DFT results

crystal  space group  system  functional  result
orthorhombic MgSb₂Sr₂  Cmc2₁  face: (0 1 0)  r²SCAN+rVV10  surface energy of the lowest termination of (010) 0.75 J/m²
C49 TiSi2  Cmcm  face: (0 1 0)  DFT-r2SCAN  surface energy of the lowest termination of (010) 1.80 J/m²; work function of the lowest termination of (010) 4.18 eV